DFT results

Within PBEsol, trigonal HgMnS2 in No. 156 (same cell size and shape as CdMnS2) is found to have a largest atomic spin magnetic moment of 4.312 μB.
Within r²SCAN+rVV10, monoclinic MnBr2 in No. 12 is found to have a largest atomic spin magnetic moment of 4.495 μB. In the lab, MnBr2 (trigonal, P-3m1) shows an ordered moment of 5 μB (for Mn, 1.35 K).